Computed values

* rock-salt HfC(110), film 4.9 angstroms in thickness: LDA computed band gap 0.0 eV
* As6 Ga5 In1(010) (Cm, No. 8), film 18.2 angstroms in thickness: PBE0@PBE computed band gap 2.0 eV